DFT results

Within PBEsol, orthorhombic Mo2MnVPt4 (Cmmm, orthorhombic) is found to have a lowest ω<sub>opt</sub>(Γ) (< 0 if imaginary) of 80.37 1/cm.
Within r2SCAN+rVV10, TaPd (P4/nmm, No. 129) is found to have a DOS near E<sub>F</sub> (about ±0.2 eV) of 0.493 states/eV per atom and an average v<sub>F</sub> of 4.838 10⁵ m/s.
ilmenite-type LiNbO<sub>3</sub> (R-3, No. 148) (shear strain of +1.5% between the [1-100] and [11-20] directions) was studied in HSE06+BSE, where its binding energy of the lowest zero-momentum exciton equals 0.971 eV, its E<sub>opt</sub> (first bright exciton) equals 4.613 eV and its BSE refractive index at 589 nm equals 2.197. Measurements on unstrained LiNbO3 (trigonal, R3c) find a refractive index of 2.286 (at 633 nm).
CsCl-type TiRu (uniaxially strained by -4.5% along [111]) was studied in r2SCAN, where its DOS near E<sub>F</sub> (about ±0.2 eV) equals 0.228 states/eV per atom, its average v<sub>F</sub> equals 7.566 10⁵ m/s, its ΔE vs. the undeformed cell equals 24.94 meV atom⁻¹ and its uniaxial stress (tension positive) equals -12.77 GPa.
Within LDA, ordered BaZn<sub>1.5</sub>Cd<sub>0.5</sub>O<sub>3</sub> (C2, No. 5) is found to have a calculated band gap of 1.11 eV.
Within PBEsol, Be<sub>2</sub>Zn<sub>3</sub>STe<sub>4</sub> (R3m, No. 160) (remark: without LO-TO splitting) is found to have a maximum zone-center phonon frequency (no LO-TO splitting) of 575 1/cm.
Within HSE12, RuCoNiAl<sub>3</sub> (P4mm, No. 99) (under biaxial strain of -2% in the (001) plane) is found to have a calculated band gap of 0.00 eV.
Within HSE06, WPt<sub>2</sub>Cu (P4/mmm, No. 123) is found to have a DOS near E<sub>F</sub> (about ±0.2 eV) of 0.300 states/eV per atom and an average v<sub>F</sub> of 8.184 10⁵ m/s.